Simulation summary

Task: estimate the HSE result for Cs3GaAs2 (P2_1/c, #14).
Answer: computed min. direct gap 1.53 eV and computed band gap including spin-orbit coupling 1.49 eV